Simulation summary

Task: estimate the DFT (r2SCAN) result for a (110) film of Ba2ZnIn (about 14 Å thick, with Sr for the outermost Ba).
Answer: DOS near E_F (about ±0.2 eV) 0.845 states/eV per atom

Q: What does HSE12s give for zirconium replacing hafnium (Zr(Hf)) (site 1 of 2) in calcium hafnium nitride CaHf3N4 in P6_3/mmc, hexagonal (5.56% Zr doping)?
A: The DOS near E_F (about ±0.4 eV) is 0.200 states/eV per atom.

Task: estimate the DFT-PBEsol result for a (001) film of zirconium germanide ZrGe3 (approx. thickness 10 Å, Sc instead of the outermost Zr).
Answer: average nearest-neighbor distance 2.578 angstrom, thickness t measured between outermost atomic centres 7.800 angstrom and distance from a substituted site to the nearest host atom in the film 2.753 angstrom

Q: What does DFT (r2SCAN) give for a (110)-oriented surface of hafnium titanium selenide HfTi2Se in Cmcm, orthorhombic (thickness t = 9.9 Å)?
A: The DOS near E_F (about ±0.2 eV) is 0.699 states/eV per atom.

Task: estimate the DFT (LDA) result for a (100)-oriented surface of Cd5S2Se3 in C2, monoclinic (thickness t = 4.7 Å).
Answer: ionization energy 5.93 eV

Q: What does HISS give for a (100)-oriented surface of intermetallic TaCo4Ga3 in I4/mmm, tetragonal (thickness t = 8.2 Å) (remark: doubtful)?
A: The work function Φ is 4.48 eV.

Q: What does HISS give for Sc5In2Al in I4/mmm?
A: The DOS near E_F (about ±0.2 eV) is 0.577 states/eV per atom.

Task: estimate the DFT-PBEsol result for Mg3Se2S in Pm, monoclinic (remark: doubtful).
Answer: directional harmonic mean hole mass ⟨1/m_h*⟩⁻¹ 0.610 m_e

Task: estimate the hybrid DFT (HSE06) result for intermetallic WCo2Ni in I-4m2, tetragonal.
Answer: theoretical bandgap energy 0.00 eV

Q: What does HSE06+D3 give for a sheet of ZnSbI in Cmcm, orthorhombic (1 layer thick)?
A: The average nearest-neighbor distance is 2.649 angstrom, the thickness t measured between outermost atomic centres is 7.801 angstrom, the unit cell dimension a is 4.150 angstrom and the lattice parameter b is 4.614 angstrom.

Task: estimate the r²SCAN+rVV10 result for antimony replacing tin (Sb(Sn)) (6-fold site) in intermetallic CuMn2Sn2 in P2/c, monoclinic (1-in-12 replacement).
Answer: DOS near E_F (about ±0.4 eV) 0.521 states/eV per atom, degree of spin polarisation around E_F -27.24 %, net spin magnetisation per cell 38.79 Bohr magnetons and maximum local spin moment 3.605 Bohr magnetons

Q: What does r²SCAN+rVV10 give for MoOICl3 in P1, triclinic (remark: doubtful: the cell and its end members may not have kept one structure)?
A: The ΔE_mix vs. I4 MoOCl4 and I4 MoOI4 is 8.677 meV per atom.

Q: What does HSE12 give for the (100) surface of Pt6Ni5Al in C2/m (19.4 Å film) (remark: doubtful: it includes the strain energy of another functional's geometry)?
A: The surface energy γ is 1.41 J m⁻².

Q: What does hybrid DFT (HSE06) give for chlorine replacing oxygen (Cl(O)) in yttrium copper oxide YCu2O4 in C2/c, monoclinic (1-in-16 replacement) (remark: doubtful: the cell isn't fully relaxed)?
A: The DOS near E_F (about ±0.4 eV) is 0.000 states/eV per atom, the net spin magnetisation per cell is 5 Bohr magnetons and the maximum local spin moment is 0.711 Bohr magnetons.

Q: What does SevenNet-l3i5 (machine-learned potential) give for intermetallic MnCrPt6 in P4/mmm, tetragonal?
A: The cell volume per atom is 15.2 Å³/atom.

Task: estimate the DFT (r2SCAN) result for a (11-20)-oriented surface of platinum palladium germanide PtPd2Ge4 in R-3m, rhombohedral (thickness t = 7.9 Å).
Answer: DOS near E_F (about ±0.2 eV) 0.484 states/eV per atom

Q: What does DFT (r2SCAN) give for a (100)-oriented surface of intermetallic LaPtGa2Al in Imm2, orthorhombic (thickness t = 4.3 Å)?
A: The surface energy γ is 1.35 J m⁻².

Q: What does hybrid DFT (HSE06) give for intermetallic HfAu in Pmma, orthorhombic (remark: doubtful: it relaxed to a cell whose proportions differ from the given one's by over 8%)?
A: The DOS near E_F (about ±0.4 eV) is 0.780 states/eV per atom.

Q: What does PET-OMat-S (machine-learned potential) give for the zirconium palladium arsenide ZrPd7As2 in I4/mmm, tetragonal?
A: The cell volume per atom is 16.9 Å³/atom.

Q: What does DFT-PBEsol give for intermetallic TiNb2Cu in P4mm, tetragonal?
A: The cell volume per atom is 15.8 Å³/atom.

Task: estimate the hybrid DFT (HSE06) result for a (100)-oriented surface of RbIO3 in Pmn2_1, orthorhombic (thickness t = 12.6 Å).
Answer: average nearest-neighbor distance 2.027 angstrom, vertical distance between the film's topmost and bottommost nuclei 11.60 angstrom and smallest interatomic separation 1.787 angstrom

Task: estimate the DFT-PBEsol result for FeCo4Pt5 in Pmmm.
Answer: formation energy -0.10 eV/atom

Q: What does r²SCAN+rVV10 give for a neutral selenium-on-silver antisite (Se(Ag)) (site 2 of 3) in silver tin selenide Ag5SnSe6 in C2/m, monoclinic (36-atom supercell, referenced to the pure elements)?
A: The formation energy is 0.59 eV.

Q: What does hybrid DFT (HSE06) give for the (11-20) surface of Sr2TeBr2 in P-3m1 (9.5 Å film)?
A: The theoretical minimum direct band gap is 3.610 eV.

Task: estimate the hybrid DFT (HSE06) result for a neutral tin-on-zirconium antisite (Sn(Zr)) (4-fold site) in intermetallic Zr6AuSn2 in P31m, trigonal (27 atoms/cell).
Answer: DOS near E_F (about ±0.4 eV) 0.609 states/eV per atom

Q: What does rVV10 give for a neutral Se vacancy (site 4 of 6) in WMo3Se6Te2 in Pm (24-atom cell, from the pure elements)?
A: The formation energy is 3.04 eV.

Task: estimate the MS2 result for a (100)-oriented surface of lead sulfide PbS2 in Pnnm, orthorhombic (thickness t = 10.8 Å).
Answer: electron affinity 3.82 eV

Q: What does HSE12s give for a neutral Ni vacancy in Ca3Ni2Zn2Sb4 in P-3m1 (33-atom cell)?
A: The DOS near E_F (about ±0.4 eV) is 0.137 states/eV per atom, the degree of spin polarisation around E_F is -11.35 %, the net spin magnetisation per cell is 4.264 Bohr magnetons and the maximum local spin moment is 0.960 Bohr magnetons.

Q: What does DFT-PBEsol give for the (100) surface of MgHf2Ni2 in P4/mbm (14.4 Å film)?
A: The surface energy γ is 2.10 J m⁻².

Task: estimate the PET-MAD-S 1.6 (machine-learned potential) result for the titanium copper silver sulfide Ti3CuAg2S8 in R-3m, rhombohedral.
Answer: θ_D from elastic constants 198.4 K

Task: estimate the WC result for a (110)-oriented surface of titanium vanadium oxide TiVO4 in C222_1, orthorhombic (thickness t = 4.6 Å).
Answer: maximum local spin moment 0.909 Bohr magnetons

Task: estimate the hybrid DFT (HSE06) result for HoFe3B2 in P6/mmm.
Answer: DOS near E_F (about ±0.4 eV) 0.568 states/eV per atom, degree of spin polarisation around E_F -53.02 % and maximum local spin moment 3.406 Bohr magnetons